Computed values

AB-type thermal ALD of Mo on Mo(110) (A = Mo(CH2CHCH2)Cp(CO)2, B = H2), doses: 10 Pa for 2 s then 100 Pa for 10 s, with 5 s purges by a mean-field microkinetic model on rev-vdW-DF2 (worse than guessing on published processes) (remark: this model missed its lab check; the precursor already loosens a ligand as it lands; the model has no sink for the precursor's carbon, so any that stays limits growth; no growth of Mo, with solid MoC favoured; that may be false, as this functional puts deposition too far uphill) -> net Mo GPC at 200 °C 0.00 atoms/nm², net Mo GPC at 400 °C 0.011 atoms/nm²
amorphous SiO2 with 4.1 OH per nm², C atom (in C7H18NSi, which has no bond to the surface; bonded to 2 H, N and C; one of 2 alike) of reacted trimethyl(pyrrolidino)silane (turned into C7H18NSi (with H from the slab, with no bond to the surface)), coverage 0.69 per nm² by PBEsol ΔSCF on r²SCAN+rVV10 geometries (remark: not checked against measurements; one small patch, and a learned potential made the glass; the surface is metastable, as it has a lower form; other products may be lower) -> core-level C 1s binding-energy shift (relative to C bonded to 2 H, N and C in gaseous SiMe3(NC4H8)) 0.64 eV